DFT results

cubic Laves phase NbCo2, +2% (001) biaxial strain | SCAN | DOS within ~0.2 eV of EF 1.519 states/eV per atom
η-AuSn4 [#68], -0.8% (001) biaxial strain | HSE03+SOC | DOS within ~0.2 eV of EF 0.405 states/eV per atom | energy relative to the unstrained structure 1.056 meV atom⁻¹ | average in-plane stress (tensile positive) -0.884 GPa
tetragonal Ti2InGa [#123] | HSE06 hybrid DFT | DOS within ~0.2 eV of EF 0.446 states/eV per atom | mean Fermi speed 4.764 10⁵ m/s
NbGa [Cmcm] | TM (remark: doubtful: the average over energy may be far from the value at the Fermi level itself, and can even change the other way) | DOS within ~0.2 eV of EF 0.268 states/eV per atom
hexagonal SrAlGa4 [#191] | rMS-RPBEl (remark: doubtful) | DOS within ~0.2 eV of EF 0.381 states/eV per atom
KNi2Se2 [I4/mmm], at 4 GPa | DFT (PBEsol) | DOS within ~0.2 eV of EF 0.993 states/eV per atom | Drude ħω_p (rms average over x, y and z) 3.500 eV | basal-plane Drude plasma energy ħω_p 3.855 eV | ωp ∥ c 2.652 eV | ρ0λ averaged over transport directions 12.58 10⁻¹⁶ Ω m² | ρλ figure of merit for basal-plane transport 9.944 10⁻¹⁶ Ω m²
rhombohedral SnSe2 [#160] | optPBE-vdW | DOS within ~0.2 eV of EF 0.438 states/eV per atom | mean Fermi speed 5.898 10⁵ m/s
trigonal VTaCSe2 [#156] | rev-vdW-DF2 | DOS within ~0.2 eV of EF 0.228 states/eV per atom
orthorhombic K2TiRuO6 [#38] | revTPSS | DOS within ~0.2 eV of EF 0.245 states/eV per atom
tetragonal MoRuCu [#107] | optB88-vdW | DOS within ~0.2 eV of EF 0.995 states/eV per atom | mean Fermi speed 2.410 10⁵ m/s
MgPtSi [F-43m] | DFT-LDA | DOS within ~0.2 eV of EF 0.431 states/eV per atom | mean Fermi speed 9.048 10⁵ m/s | shear modulus (VRH average) 30.92 GPa | E_VRH 85.67 GPa | C11 170.6 GPa | C12 101.8 GPa
tetragonal PdFe8 [#139] | vdW-DF2 | DOS within ~0.2 eV of EF 0.837 states/eV per atom | spin polarization near the Fermi level -27.73 % | maximum atom-resolved spin moment 2.631 μ_B